Computed values

formula & system & functional & remark & result \\
\hline
initially bare (100)-oriented MgO after a surface uptake of 8.5 × 10¹⁴ HCl/cm² & periodic surface cell, 1.41 nm² in area & r2SCAN+rVV10 & a rebuilt layer, which a real surface needn't reach & pre-modification mean Bader charge of surface O that becomes bonded to 1 added H -1.74 e; mean net atomic charge (Bader) after modification, surface O with 1 added H neighbors -1.49 e; d$_{bb}$(O–Mg), mean over intact back bonds, before modification, surface O bonded to 1 added H 2.104 angstrom; final mean length of surviving O–Mg back bonds at surface O coordinated by 1 added H 2.108 angstrom \\
clean Cu(111) & intact adsorbed MgCp2, surface coverage 1.14 nm⁻² & r2SCAN on r2SCAN+rVV10 geometries & partly dissociated, with a bond stretched by over 18%; at best metastable, as a reacted form is lower & adsorbate-modified work function 4.15 eV \\
Sb_Ge point defect in unsupported puckered 2D GeS & - & DFT-HSE06 & the defect holds the carrier little better than the perfect sheet does; an unsure charge correction; such values missed their lab check & (−1/−2) double acceptor level above the valence band 3.19 eV; (−1/−2) double acceptor level below the conduction band -0.73 eV; vacuum-referenced (-1/-2) charge transition level -2.41 eV \\
H-terminated Si(001)-(2×1) except at the reaction site & reaction Ge2H6(g) → Ge2H5* + H* (dissociative adsorption) at neighbouring atoms of two dimers in one row (bare Si and bare Si), slab model with a 2.36 nm² lateral cell & transition-state theory on HSE06-D3(BJ)//r2SCAN+rVV10 & r2SCAN+rVV10 missed its lab check on barriers; the saddle may be that of another motion & base-10 logarithm of the per-site rate (s⁻¹, per free site) of barrier crossing from the gas at 1 Torr and 600 °C 4.0; base-10 logarithm of the per-site rate (s⁻¹, per free site) of barrier crossing from the gas at 1 Torr and 800 °C 3.6; base-10 logarithm of the per-site rate (s⁻¹, per free site) of barrier crossing from the gas at 1 Torr and 1000 °C 3.4; lg(k/s⁻¹), adsorbed state → TS, at 400 °C 10.9; lg(k/s⁻¹), adsorbed state → TS, at 600 °C 11.1; lg(k/s⁻¹), adsorbed state → TS, at 800 °C 11.2 \\
non-crystalline InGaZnO$_4$ & Zn atom (bonded to 4 O; 3.47 Å from the defect) at an O vacancy holding two H (charge +2; as one H on metal and a hydroxyl; the missing O was bonded to 3 In and 1 Zn; nearest metals Zn at 1.7 Å, In at 2.2 Å, In at 2.3 Å, In at 2.5 Å and Zn at 3.0 Å) & LAK on r2SCAN geometries & such values missed their lab check; a learned potential made the glass & ⁶⁷Zn quadrupolar coupling constant C_Q -12.5 MHz \\
clean β-Si$_3$N$_4$(10$\bar{1}$0) slab & C atom (in CH3Al; bonded to 3 H and Al) of reacted AlMe2Cl (split into CH3Al (on N), CH3 (on Si) and Cl (on Si)), surface coverage 0.76 nm⁻² & PBEsol ΔSCF on r2SCAN+rVV10 geometries & its lab check passed, but had no case like this; other products may be lower & binding energy E$_b$ of the carbon 1s level with respect to the vacuum level of the surface without adsorbates (calibrated to one measured line) 289.67 eV \\
otherwise clean silicon (001) surface with (2×1) terraces separated by rebonded SB steps & reaction CH3* + H* → CH4(g) (recombinative desorption) at the two atoms of the upper terrace's last dimer (Si-CH3 and Ge-H), slab model with a 4.73 nm² lateral cell & r2SCAN+rVV10 & not checked against measurements; a structure isn't fully relaxed; the steps were kept buckled, though a level form with spins is lower in some methods & reaction energy, final state = products on the surface before desorption 1.36 eV \\
O at the coincidence interface of Mo(110) with N-terminated wurtzite AlN(000-1) & one solute atom per 0.84 nm², matched at 6:5 surface cells, rotated by 19.5°, AlN strained by 1.4% and -0.6% & RPBE & not checked against measurements; an idealized interface, with no sites tried inside the AlN; a lower, rearranged form isn't counted & E$_{seg}$,min (from a bulk Mo interstitial site, negative if bound) -2.04 eV \\